1. body-centered cubic Sr: PET-OMat-S (machine-learned potential) shear modulus (Hill average) 5.50 GPa, Young's modulus (Hill average) 14.15 GPa, Poisson's ratio (Hill average) 0.288; vs measured: Sr (fcc, Fm-3m): Young's modulus = 16 GPa; Sr (α (A1), Fm-3m): shear modulus = 6.03 GPa (298 K), Poisson's ratio = 0.28 (298 K)
2. PPbF₇ (space group P1̄): rVV10 shear modulus (Hill average) 15.92 GPa, Young's modulus (Hill average) 41.80 GPa, Poisson's ratio (Hill average) 0.313
3. Cd2Hg2SSe3 (space group P3m1): Stillinger-Weber (force field) shear modulus (Hill average) 26.17 GPa, Young's modulus (Hill average) 67.90 GPa, elastic constant C11 93.45 GPa, elastic constant C12 39.80 GPa, elastic constant C13 35.12 GPa, elastic constant C33 95.93 GPa
4. LuCuSSe (space group C2/m): PET-OMAD-S (machine-learned potential) shear modulus (Hill average) 27.25 GPa, Young's modulus (Hill average) 70.82 GPa, Poisson's ratio (Hill average) 0.299, longitudinal speed of sound in a polycrystal 3.645 km/s, transverse speed of sound in a polycrystal 1.951 km/s, elastic Debye temperature 237.9 K
5. CaRh₃Si₂ (space group P6/mmm): PET-MAD-S 1.6 (machine-learned potential) shear modulus (Hill average) 96.39 GPa, Young's modulus (Hill average) 239.8 GPa, elastic constant C11 260.2 GPa, elastic constant C12 56.20 GPa, elastic constant C13 117.2 GPa, elastic constant C33 341.3 GPa
6. Ti8Ni3Ag (space group P4/mmm): PET-OMat-S (machine-learned potential) shear modulus (Hill average) 54.64 GPa, Young's modulus (Hill average) 143.5 GPa, elastic constant C11 198.9 GPa, elastic constant C12 80.60 GPa, elastic constant C13 108.3 GPa, elastic constant C33 159.0 GPa
7. VO₂ (space group C2/m): MACE-MPA-0 (machine-learned potential) shear modulus (Hill average) 53.70 GPa, Young's modulus (Hill average) 143.9 GPa, Poisson's ratio (Hill average) 0.340, longitudinal speed of sound in a polycrystal 7.276 km/s, transverse speed of sound in a polycrystal 3.583 km/s, elastic Debye temperature 539.0 K; vs measured: VO2 (P21/c): Debye temperature = 750 K
8. Y₅FeAg₄ (space group P4/mmm): MACE-MPA-0 (machine-learned potential) shear modulus (Hill average) 31.01 GPa, Young's modulus (Hill average) 79.98 GPa, elastic constant C11 102.6 GPa, elastic constant C12 39.91 GPa, elastic constant C13 47.19 GPa, elastic constant C33 96.90 GPa
9. MgZnSeTe (space group Pmm2): SevenNet-l3i5 (machine-learned potential) shear modulus (Hill average) 17.59 GPa, Young's modulus (Hill average) 46.53 GPa, Poisson's ratio (Hill average) 0.323, longitudinal speed of sound in a polycrystal 3.949 km/s, transverse speed of sound in a polycrystal 2.021 km/s, elastic Debye temperature 220.5 K
10. CrRhPtPd (space group P4mm): MACE-MPA-0 (machine-learned potential) shear modulus (Hill average) 95.19 GPa, Young's modulus (Hill average) 248.4 GPa, Poisson's ratio (Hill average) 0.305, longitudinal speed of sound in a polycrystal 5.068 km/s, transverse speed of sound in a polycrystal 2.686 km/s, elastic Debye temperature 367.7 K
11. EuLaPd2As2 (space group P-3m1): PET-OMat-S (machine-learned potential) shear modulus (Hill average) 31.43 GPa, Young's modulus (Hill average) 83.07 GPa, elastic constant C11 150.8 GPa, elastic constant C12 89.19 GPa, elastic constant C13 45.37 GPa, elastic constant C33 86.74 GPa
12. Ga2Al4AsSb5 (space group P3m1): GAM shear modulus (Hill average) 29.86 GPa, Young's modulus (Hill average) 73.11 GPa, elastic constant C11 87.78 GPa, elastic constant C12 25.44 GPa, elastic constant C13 19.23 GPa, elastic constant C33 94.41 GPa
13. In₂Sb₅ (space group R3̄m): PET-OMAD-S (machine-learned potential) shear modulus (Hill average) 8.61 GPa, Young's modulus (Hill average) 24.45 GPa, elastic constant C11 77.51 GPa, elastic constant C12 50.66 GPa, elastic constant C13 41.55 GPa, elastic constant C33 52.00 GPa
14. Ti₅Nb₄Al (space group P4/mmm): PET-OMAD-S (machine-learned potential) shear modulus (Hill average) 15.09 GPa, Young's modulus (Hill average) 43.39 GPa, elastic constant C11 126.8 GPa, elastic constant C12 105.2 GPa, elastic constant C13 108.1 GPa, elastic constant C33 146.9 GPa
15. InBAsSb (space group P4/mmm): PET-MAD-S 1.6 (machine-learned potential) shear modulus (Hill average) 29.28 GPa, Young's modulus (Hill average) 77.71 GPa, elastic constant C11 147.6 GPa, elastic constant C12 74.17 GPa, elastic constant C13 28.37 GPa, elastic constant C33 128.6 GPa
16. Y₂Hf₃N₄ (space group P3̄m1): PET-OMat-S (machine-learned potential) shear modulus (Hill average) 113.3 GPa, Young's modulus (Hill average) 280.3 GPa, elastic constant C11 348.8 GPa, elastic constant C12 89.46 GPa, elastic constant C13 95.40 GPa, elastic constant C33 342.4 GPa
17. La₂In₂Ge₂O (space group I4/mmm): SevenNet-0 (machine-learned potential) shear modulus (Hill average) 24.48 GPa, Young's modulus (Hill average) 63.52 GPa, elastic constant C11 87.07 GPa, elastic constant C12 22.56 GPa, elastic constant C13 34.80 GPa, elastic constant C33 122.7 GPa
18. W₃Pt (space group Pm3̄n), on the lattice of V3Pt: PET-OMat-S (machine-learned potential) shear modulus (Hill average) 137.0 GPa, Young's modulus (Hill average) 378.5 GPa, elastic constant C11 893.6 GPa, elastic constant C12 349.3 GPa, elastic constant C44 83.26 GPa, Poisson's ratio (Hill average) 0.381
19. Ta₆W₅Mo (space group Immm): MACE-MPA-0 (machine-learned potential) shear modulus (Hill average) 91.76 GPa, Young's modulus (Hill average) 249.1 GPa, Poisson's ratio (Hill average) 0.357, longitudinal speed of sound in a polycrystal 4.924 km/s, transverse speed of sound in a polycrystal 2.320 km/s, elastic Debye temperature 302.0 K
20. CrFeIr₂ (space group Pmmm): SevenNet-0 (machine-learned potential) (remark: doubtful: it relaxed to a cell whose proportions differ from the given one's by over 8%) shear modulus (Hill average) 66.61 GPa, Young's modulus (Hill average) 182.3 GPa, Poisson's ratio (Hill average) 0.368, longitudinal speed of sound in a polycrystal 4.540 km/s, transverse speed of sound in a polycrystal 2.072 km/s, elastic Debye temperature 294.4 K
21. Ca₂PdGa₃Al₄ (space group P4̄m2): PET-OMat-S (machine-learned potential) shear modulus (Hill average) 27.00 GPa, Young's modulus (Hill average) 70.65 GPa, elastic constant C11 91.40 GPa, elastic constant C12 35.79 GPa, elastic constant C13 47.08 GPa, elastic constant C33 118.3 GPa
22. Ba₂SnOS₃ (space group Immm): r²SCAN shear modulus (Hill average) 31.54 GPa, Young's modulus (Hill average) 81.12 GPa, Poisson's ratio (Hill average) 0.286, longitudinal speed of sound in a polycrystal 4.620 km/s, transverse speed of sound in a polycrystal 2.529 km/s
23. Fe2CoPd (space group I4/mmm): EAM (force field) shear modulus (Hill average) 46.74 GPa, Young's modulus (Hill average) 127.7 GPa, elastic constant C11 183.0 GPa, elastic constant C12 147.1 GPa, elastic constant C13 143.5 GPa, elastic constant C33 189.4 GPa
24. BaYAgTe₃ (space group Cmcm): r²SCAN shear modulus (Hill average) 18.71 GPa, Young's modulus (Hill average) 48.20 GPa, Poisson's ratio (Hill average) 0.288, longitudinal speed of sound in a polycrystal 3.222 km/s, transverse speed of sound in a polycrystal 1.758 km/s